hafnium nickel telluride (Hf6NiTe2) (space group P-62m, hexagonal) by DFT (r2SCAN) => calculated E_gap 0.00 eV
calcium copper beryllium phosphide (Ca2CuBe2P3) (space group P63/mmc, hexagonal) by r2SCAN+rVV10 => calculated E_gap 0.00 eV
Ca3TeSe2 (space group Immm, orthorhombic) by an optimally tuned hybrid with spin-orbit coupling => calculated E_gap 3.08 eV
high-temperature clinoenstatite (magnesium metasilicate) (space group C2/c, monoclinic) by hybrid DFT (HSE06) => calculated E_gap 6.58 eV; vs measured: MgSiO3 (enstatite, Pbca): band gap = 8.8 eV (300 K, normal-incidence specular reflectance)
Li2BaSiTe4 (space group I-42m, tetragonal) by hybrid DFT (HSE06) => calculated E_gap 1.41 eV
manganese platinum antimonide (Mn2Pt9Sb) (space group P4/mmm, tetragonal) by DFT (r2SCAN) => calculated E_gap 0.00 eV
rhenium aluminum silicide (Re2AlSi3) (space group P4mm, tetragonal) by DFT (r2SCAN) => calculated E_gap 0.00 eV
magnesium tungsten oxide (Mg2WO5) (space group Cmcm, orthorhombic) by hybrid DFT (HSE06) => calculated E_gap 4.00 eV
Ti2ON2 (space group P1) by DD-r2SCANH => calculated E_gap 1.98 eV
lithium zinc indium telluride (LiZn2InTe4) (space group I-42m, tetragonal) by HSE06+D3 => calculated E_gap 2.43 eV
Ti4SiN3 (space group P63/mmc) by DFT (r2SCAN) => calculated E_gap 0.00 eV
magnesium zinc telluride (MgZn2Te3) (space group Cmc21, orthorhombic) by r2SCAN+rVV10 => calculated E_gap 2.30 eV
Sc2Ti2O7 (space group C2/m) by an optimally tuned hybrid => calculated E_gap 6.19 eV
CuInSiSe4 (space group I-4, tetragonal) by hybrid DFT (HSE06) => calculated E_gap 2.15 eV
silicon disulfide (space group P21/c, monoclinic) by DD-r2SCANH => calculated E_gap 4.70 eV
intermetallic ScTcSn4 (space group I4/mcm, tetragonal) by DFT (r2SCAN) => calculated E_gap 0.00 eV
BaAlGeF (space group P4/nmm, tetragonal) by DFT (r2SCAN) => calculated E_gap 0.00 eV
bismuth scandium oxide (BiScO4) (space group Cmmm, orthorhombic) by G0W0 with spin-orbit coupling => calculated E_gap 2.21 eV
La2MgGeO6 (space group P21/c, monoclinic) by DFT-PBEsol => calculated E_gap 4.29 eV
ordered CuAlTe1.5S0.5 (space group C2, monoclinic) by an optimally tuned hybrid with spin-orbit coupling => calculated E_gap 2.31 eV
CuZn2AlTe4 (space group I-42m) by hybrid DFT (HSE06) => calculated E_gap 2.15 eV
Gd2GaSbO7 (space group Imma) by hybrid DFT (HSE06) => calculated E_gap 4.23 eV
yttrium carbodiimide (space group R-3c, rhombohedral) by hybrid DFT (HSE06) => calculated E_gap 5.25 eV
ordered Sr0.5Ca0.5Al2 (space group F-43m, cubic) by DFT (r2SCAN) => calculated E_gap 0.00 eV